Calculated properties

| Compound | Symmetry | Method | Calculated band gap [eV] |
|---|---|---|---|
| orthorhombic potassium triselenide | Cmc21, no. 36 | evGW0 | 2.2 |